The V_C–P complex in TiC in Fm-3m (P at a site neighboring 6 Ti) was studied in r2SCAN, where its nearest P–Ti separation equals 2.30 Å and its off-center displacement of P from the vacancy at the nearest ideal C site equals 0.00 Å.